| compound | space group | functional | remark | result |
|---|---|---|---|---|
| rhombohedral Ni2Ba2RbF9 | No. 160 | DFT-HSE06 | - | calculated smallest valence-to-conduction band separation at the same k-point 6.40 eV |
| trigonal CuLi2K3F8 | No. 164 | DFT-r2SCAN | - | first-neighbor distance r(Li–F) 1.71 Å; first-neighbor distance r(Cu–F) 1.89 Å; first-neighbor distance r(K–F) 2.42 Å |
| C7H2Br2FN | P21/c | r2SCAN+rVV10 | - | formation energy 0.00 eV atom⁻¹ |
| orthorhombic K2YbMoO8P | No. 73 | DFT-r2SCAN | - | conduction-band density-of-states effective mass 24 m0; 300 K effective density of conduction-band states N_C 2.9e+21 per cm³; energy separation to the next conduction band of the same spin 0.00 eV; absolute energy difference between the majority- and minority-spin conduction band edges 3.05 eV; hole effective mass 18 m0; m*_DOS,h 10 m0 |
| trigonal ScCdLiCl6 | No. 163 | DFT-r2SCAN | - | effective mass of holes in the a–b plane 11 m0; m*_h,∥c 2.4 m0 |
| KMnPaO5 | C2/c | r2SCAN+U | - | per-atom electron population of the occupied Pa(5f) states 1.5; occupied Pa 5f band center relative to the valence band maximum -2.92 eV; per-atom electron population of the occupied O(2p) states 4.7; occupied O 2p band center relative to the valence band maximum -3.23 eV |
| monoclinic CoYCsBr6 | No. 5 | r2SCAN+U+rVV10 | - | hole mass along the b-axis 3.7 m0; m_h* (∥ a) 3.9 m0; m*_h,∥c 18 m0 |
| rhombohedral cobalt zirconium hexafluoride | No. 166 | r2SCAN+U | - | largest local spin moment inside an integration sphere 2.66 μ_B |
| hexagonal PdBaSb | No. 194 | r2SCAN+rVV10 | - | imaginary dielectric function ε_2 (interband only) at 3 eV 4.5; imaginary dielectric function ε_2 (interband only) at 5 eV 6.3 |
| Ti2TaNb2B6 | Cmmm | DFT-r2SCAN | metallic, and in good metals electrons carry most of the heat | B/G 1.19; longitudinal sound velocity v_L 8.56 km s⁻¹; transverse acoustic velocity 5.39 km s⁻¹; average sound speed v_avg 5.93 km s⁻¹; Debye temperature (Θ_D) 808 K; theoretical minimum κ_L 2.3 W/mK |
| TaFeNiAl | F-43m | DFT-r2SCAN | - | average QTAIM atomic volume of Ta 14.1 Å³; average QTAIM atomic volume of Fe 16.0 Å³; average QTAIM atomic volume of Ni 15.5 Å³; average QTAIM atomic volume of Al 7.1 Å³ |
| tetragonal Sn4PdRh3Ba2 | No. 115 | DFT-r2SCAN | - | lightness (L*) 77; CIELAB red-green coordinate a* 3; CIELAB b* (+ yellow, − blue) 11; metric chroma C*_ab 12 |